Si, H in an interstitial position complexed with a monovacancy, charge 0, spin 1/2, about Cs symmetry, nucleus: Si with 4 Si at 2.36 Å, 5.9 Å from the atom with the most spin, mean of 2 alike / DFT-HSE06 / Voronoi atomic spin population ρ 0.016 electrons / s-orbital spin population in the atom's PAW sphere 0.001 electrons / net p-electron spin within the atom's projector augmented-wave sphere 0.006 electrons